First-principles data

According to MGGAC, Ti3V2CN4 (I4mm) has a density of states N(E) averaged over approximately EF ± 0.4 eV of 0.483 states/eV per atom.